First-principles data

Crystal	Case	Method	Remark	Result
hydrogen interstitial close to the amorphous HfO2/amorphous SiO2 interface	amorphous HfO2 layer, 0.8 Å away from interface 1, bonded to 1 oxygen when the charge is +1 and to 2 hafnium when it is -1	r²SCAN	one site in one model; the same calculation in HSE06 missed its lab check	transition level above valence band of amorphous HfO2 (+1/-1) 2.81 eV
an O vacancy near the interface of amorphous HfO2 on amorphous Al2O3	0.1 Å into the amorphous Al2O3 from interface 1	TASK	one site in one model; a metastable level in HSE06; the same calculation in HSE06 missed its lab check	transition level above valence band of amorphous HfO2 (0/-1) 4.48 eV